Computed values

r²SCAN+U run on CsTl2NpBr8 (space group P2/m, No. 10) finished: electrons per atom (filled shells, Np 5f) = 3.8, band centre from the Fermi level (filled shells, Np 5f) = -1.55 eV, electrons per atom (filled shells, Br 4p) = 5.3, band centre from the Fermi level (filled shells, Br 4p) = -1.64 eV
r²SCAN+rVV10 run on LiPaSb2S6 (space group R3) finished: electrons per atom (filled shells, Pa 6d) = 2.7, electrons per atom (filled shells, Pa 5f) = 1.7, band centre from the valence band top (filled shells, Pa 5f) = -1.35 eV, electrons per atom (filled shells, Sb 5s) = 1.9, band centre from the valence band top (filled shells, Sb 5s) = -7.79 eV, electrons per atom (filled shells, Sb 5p) = 2.2
r2SCAN meta-GGA run on Nb12PdGa3 (space group Pmmm, No. 47) finished: electrons per atom (filled shells, Ga 4p) = 2.3, band centre from the Fermi level (filled shells, Ga 4p) = -2.75 eV
r2SCAN meta-GGA run on YPt3Al5 (space group Pnma, No. 62) finished: electrons per atom (filled shells, Y 4d) = 2.0, band centre from the Fermi level (filled shells, Y 4d) = -2.66 eV, electrons per atom (filled shells, Pt 5d) = 9.0, band centre from the Fermi level (filled shells, Pt 5d) = -4.35 eV, electrons per atom (filled shells, Al 3p) = 2.2, band centre from the Fermi level (filled shells, Al 3p) = -4.09 eV
r²SCAN+U run on tetragonal calcium manganite finished: electrons per atom (filled shells, Mn 3d) = 4.8, band centre from the valence band top (filled shells, Mn 3d) = -4.07 eV, electrons per atom (filled shells, O 2p) = 5.1, band centre from the valence band top (filled shells, O 2p) = -2.46 eV
r2SCAN meta-GGA run on CaLaCu2Si2 (space group P-3m1, No. 164) finished: electrons per atom (filled shells, Si 3p) = 3.6, band centre from the Fermi level (filled shells, Si 3p) = -1.98 eV
r2SCAN meta-GGA run on La2ScInO6 (space group P2_1/c, No. 14) finished: electrons per atom (filled shells, In 5s) = 0.5, band centre from the valence band top (filled shells, In 5s) = -4.77 eV, electrons per atom (filled shells, In 5p) = 0.7, band centre from the valence band top (filled shells, In 5p) = -2.85 eV, electrons per atom (filled shells, O 2p) = 4.9, band centre from the valence band top (filled shells, O 2p) = -1.58 eV
r²SCAN+U run on FeTiAsO6 (space group P-31c, No. 163) finished: electrons per atom (filled shells, As 4p) = 1.1, band centre from the valence band top (filled shells, As 4p) = -5.56 eV, electrons per atom (filled shells, O 2p) = 5.0, band centre from the valence band top (filled shells, O 2p) = -2.69 eV
r2SCAN meta-GGA run on BaRuIrO6 (space group P312, No. 149) finished: electrons per atom (filled shells, Ba 5p) = 5.9, band centre from the valence band top (filled shells, Ba 5p) = -11.58 eV, electrons per atom (filled shells, Ru 4d) = 5.6, band centre from the valence band top (filled shells, Ru 4d) = -4.35 eV, electrons per atom (filled shells, Ir 5d) = 6.4, band centre from the valence band top (filled shells, Ir 5d) = -4.19 eV
r2SCAN meta-GGA run on Fe3CoAs4 (space group Pm, No. 6) finished: electrons per atom (filled shells, As 4p) = 3.6, band centre from the Fermi level (filled shells, As 4p) = -4.52 eV
r2SCAN meta-GGA run on VFeRhIr (space group I-4m2, No. 119) finished: electrons per atom (filled shells, Ir 5d) = 8.0, band centre from the Fermi level (filled shells, Ir 5d) = -3.36 eV
r2SCAN meta-GGA run on LiBi3O4Cl2 (space group Amm2) finished: electrons per atom (filled shells, Bi 6s) = 1.7, band centre from the valence band top (filled shells, Bi 6s) = -8.07 eV, electrons per atom (filled shells, Bi 6p) = 1.4, band centre from the valence band top (filled shells, Bi 6p) = -3.18 eV, electrons per atom (filled shells, O 2p) = 5.0, band centre from the valence band top (filled shells, O 2p) = -2.30 eV
r²SCAN+rVV10 run on C5H15NO6P2 (space group P-1, No. 2) finished: electrons per atom (filled shells, O 2p) = 5.0, band centre from the valence band top (filled shells, O 2p) = -2.43 eV, electrons per atom (filled shells, N 2p) = 3.3, band centre from the valence band top (filled shells, N 2p) = -5.87 eV
r2SCAN meta-GGA run on ordered LaGe1.5Si0.5 (space group Fmmm, No. 69) finished: electrons per atom (filled shells, Ge 4p) = 2.7, band centre from the Fermi level (filled shells, Ge 4p) = -3.31 eV, electrons per atom (filled shells, Si 3p) = 2.7, band centre from the Fermi level (filled shells, Si 3p) = -3.55 eV
r2SCAN meta-GGA run on Sr3Zn2Ga (space group P4/mmm, No. 123) finished: electrons per atom (filled shells, Zn 3d) = 10, band centre from the Fermi level (filled shells, Zn 3d) = -7.21 eV, electrons per atom (filled shells, Ga 4s) = 1.7, band centre from the Fermi level (filled shells, Ga 4s) = -5.61 eV, electrons per atom (filled shells, Ga 4p) = 2.9, band centre from the Fermi level (filled shells, Ga 4p) = -1.03 eV
r2SCAN meta-GGA run on HfTiCAs (space group P-3m1, No. 164) finished: electrons per atom (filled shells, Hf 5d) = 3.0, electrons per atom (filled shells, Ti 3d) = 2.8, band centre from the Fermi level (filled shells, Ti 3d) = -2.46 eV, electrons per atom (filled shells, C 2p) = 3.4, band centre from the Fermi level (filled shells, C 2p) = -3.33 eV, electrons per atom (filled shells, As 4s) = 1.5
r2SCAN meta-GGA run on Sc4Ni5Al (space group P4/mmm, No. 123) finished: electrons per atom (filled shells, Sc 3d) = 2.0, band centre from the Fermi level (filled shells, Sc 3d) = -2.26 eV, electrons per atom (filled shells, Ni 3d) = 8.9, band centre from the Fermi level (filled shells, Ni 3d) = -2.14 eV, electrons per atom (filled shells, Al 3p) = 2.5, band centre from the Fermi level (filled shells, Al 3p) = -3.87 eV
r²SCAN+rVV10 run on RbK3Cu2As2 (space group Pm) finished: electrons per atom (filled shells, As 4s) = 1.7, band centre from the valence band top (filled shells, As 4s) = -9.82 eV, electrons per atom (filled shells, As 4p) = 4.6, band centre from the valence band top (filled shells, As 4p) = -1.56 eV
r²SCAN+rVV10 run on Ba2MgZnBi4 (space group I-4m2, No. 119) finished: electrons per atom (filled shells, Ba 5p) = 6.0, band centre from the Fermi level (filled shells, Ba 5p) = -13.78 eV, electrons per atom (filled shells, Zn 3d) = 10, band centre from the Fermi level (filled shells, Zn 3d) = -7.57 eV, electrons per atom (filled shells, Bi 6s) = 1.8, band centre from the Fermi level (filled shells, Bi 6s) = -10.62 eV
r2SCAN meta-GGA run on Pd2Au2In3 (space group Cmmm, No. 65) finished: electrons per atom (filled shells, Pd 4d) = 9.4, band centre from the Fermi level (filled shells, Pd 4d) = -3.32 eV, electrons per atom (filled shells, Au 5d) = 9.7, band centre from the Fermi level (filled shells, Au 5d) = -4.77 eV, electrons per atom (filled shells, In 5s) = 1.1, band centre from the Fermi level (filled shells, In 5s) = -6.63 eV
r2SCAN meta-GGA run on xenotime-type scandium arsenate finished: electrons per atom (filled shells, O 2p) = 5.0, band centre from the valence band top (filled shells, O 2p) = -2.21 eV
r²SCAN+rVV10 run on Tl2CaBr4 (space group Pbam, No. 55) finished: electrons per atom (filled shells, Tl 6s) = 2.0, band centre from the valence band top (filled shells, Tl 6s) = -3.49 eV, electrons per atom (filled shells, Tl 6p) = 0.8, electrons per atom (filled shells, Br 4p) = 5.5, band centre from the valence band top (filled shells, Br 4p) = -1.75 eV
r2SCAN meta-GGA run on Ba3Pt3Sn (space group Cmcm, No. 63) finished: electrons per atom (filled shells, Sn 5p) = 3.3, band centre from the Fermi level (filled shells, Sn 5p) = -2.55 eV
r²SCAN+rVV10 run on Y5ZnBi2 (space group Pnma, No. 62) finished: electrons per atom (filled shells, Y 4d) = 2.1, band centre from the Fermi level (filled shells, Y 4d) = -1.61 eV, electrons per atom (filled shells, Zn 3d) = 9.9, band centre from the Fermi level (filled shells, Zn 3d) = -7.00 eV, electrons per atom (filled shells, Bi 6s) = 1.6, band centre from the Fermi level (filled shells, Bi 6s) = -11.39 eV
r2SCAN meta-GGA run on LaAuSi (space group P-6m2, No. 187) finished: electrons per atom (filled shells, La 5d) = 2.0, band centre from the Fermi level (filled shells, La 5d) = -2.49 eV, electrons per atom (filled shells, La 4f) = 0.2, band centre from the Fermi level (filled shells, La 4f) = -1.86 eV, electrons per atom (filled shells, Au 5d) = 9.5, band centre from the Fermi level (filled shells, Au 5d) = -5.33 eV
r2SCAN meta-GGA run on TiTaNbPd (space group F-43m, No. 216) finished: electrons per atom (filled shells, Ti 3d) = 2.8, band centre from the Fermi level (filled shells, Ti 3d) = -1.65 eV, electrons per atom (filled shells, Ta 5d) = 3.9, band centre from the Fermi level (filled shells, Ta 5d) = -2.22 eV, electrons per atom (filled shells, Nb 4d) = 4.7, band centre from the Fermi level (filled shells, Nb 4d) = -1.59 eV
r2SCAN meta-GGA run on Mg3RhZn (space group Pmmn, No. 59) finished: electrons per atom (filled shells, Rh 4d) = 9.0, band centre from the Fermi level (filled shells, Rh 4d) = -2.26 eV, electrons per atom (filled shells, Zn 3d) = 10, band centre from the Fermi level (filled shells, Zn 3d) = -7.49 eV
r²SCAN+rVV10 run on PuICl (space group P3m1, No. 156) finished: electrons per atom (filled shells, Pu 6d) = 1.7, electrons per atom (filled shells, Pu 5f) = 5.7, band centre from the Fermi level (filled shells, Pu 5f) = -0.97 eV, electrons per atom (filled shells, I 5p) = 5.0, band centre from the Fermi level (filled shells, I 5p) = -4.26 eV, electrons per atom (filled shells, Cl 3p) = 5.2
r2SCAN meta-GGA run on Ba3RhPd (space group P2_1/m, No. 11) finished: electrons per atom (filled shells, Ba 5p) = 6.0, band centre from the Fermi level (filled shells, Ba 5p) = -14.23 eV, electrons per atom (filled shells, Rh 4d) = 8.7, band centre from the Fermi level (filled shells, Rh 4d) = -2.18 eV, electrons per atom (filled shells, Pd 4d) = 9.7, band centre from the Fermi level (filled shells, Pd 4d) = -2.63 eV
r²SCAN+rVV10 run on Na3CePu2Se6 (space group C2/m, No. 12) finished: electrons per atom (filled shells, Se 4p) = 4.7, band centre from the valence band top (filled shells, Se 4p) = -2.87 eV
r2SCAN meta-GGA run on K2Rh2SnO6 (space group C2/m, No. 12) finished: electrons per atom (filled shells, Sn 5p) = 0.8, band centre from the valence band top (filled shells, Sn 5p) = -5.20 eV, electrons per atom (filled shells, O 2p) = 5.0, band centre from the valence band top (filled shells, O 2p) = -3.79 eV
r2SCAN meta-GGA run on Na2UZrN4 (space group P2/m, No. 10) finished: electrons per atom (filled shells, N 2p) = 4.0, band centre from the valence band top (filled shells, N 2p) = -2.20 eV